InGaZnO4 (amorphous, low density, 5.24 g/cm³), O atom (bonded to 2 In and 1 Ga; 2.86 Å from the defect) at an O vacancy holding two H (charge 0; as two H on metals; the missing O was bonded to 2 Ga and 1 Zn; nearest metals Ga at 1.9 Å, Zn at 2.1 Å, Ga at 2.2 Å, In at 3.4 Å and Ga at 3.7 Å) / r2SCAN (remark: such values missed their lab check; a learned potential made the glass) / C_Q (e²qQ/h) of ¹⁷O 4.75 MHz / η_Q 0.78